Calculated properties

r²SCAN run on rhombohedral Al3NiZr2 (space group R-3m, no. 166), (02-21) surface plane finished: electron work function = 3.9 eV
r²SCAN run on monoclinic O40Sr4Ta25 (space group P2/m, no. 10), (001) surface plane finished: electron work function = 4.2 eV
r²SCAN run on orthorhombic Dy2Tl (space group Pmmn, no. 59), (011) surface plane finished: electron work function = 3.4 eV
r²SCAN run on orthorhombic CoGeMn2 (space group Imm2, no. 44), (100) surface plane finished: electron work function = 3.9 eV
r2SCAN+rVV10 run on rhombohedral AgBi3 (space group R-3m, no. 166), (10-11) surface plane finished: electron work function = 4.1 eV
r²SCAN run on Sc2InN (space group P63/mmc), (10-12) surface finished: electron work function = 3.2 eV
r²SCAN run on triclinic In6Mg2Sn (space group P-1, no. 2), (001) surface plane finished: electron work function = 4.2 eV
r²SCAN run on tetragonal As2BaPd2 (space group P4/mmm, no. 123), (113) surface plane finished: electron work function = 3.5 eV